Calculated properties

PBE0-D3(BJ)//ωB97X-D3(BJ) gives gaseous TeO (name: tellurium monoxide) (remark: not checked against measurements) an ionisation energy (vertical) of 9.44 eV, an adiabatic IE of 9.44 eV, a vertical electron affinity of 1.57 eV and a VDE (anion) of 1.74 eV. PBEsol on HSE06 geometries predicts that a zinc-vacancy complex in Si-I (charge q = -2, electron spin 1, symmetry ≈ C_3v) has a total spin population on the Si atoms of 1.97 electrons and a total spin population on the Zn atoms of 0.03 electrons.